Computed values

crystal; space group; case; theory; remark; result
HfZrO4; No. 7; Y_Zr–Y_Zr pair, polar orthorhombic phase, Hf and Zr in alternate (001) planes, charge -1, spin 1/2, about C1 symmetry, nucleus: Zr with 7 O at 1.98 to 2.27 Å, 3.09 Å from the atom with the most spin; PBEsol on HSE06 geometries; this charge is never the stable one; "quadrupole coupling eQVzz/h of ⁹¹Zr 26.9 MHz; net spin on the atom (in its Voronoi cell) -0.004 electrons"
monoclinic ZrO2; No. 14; point defect Tc_Zr, charge -3, spin 1, about C1 symmetry, nucleus: Zr with 7 O at 2.05 to 2.29 Å, 3.19 Å from the atom with the most spin; DD-PBE0 on HSE06 geometries; "not checked against measurements; this charge is never the stable one; the ground state is unsure"; quadrupole coupling eQVzz/h of ⁹¹Zr -26.4 MHz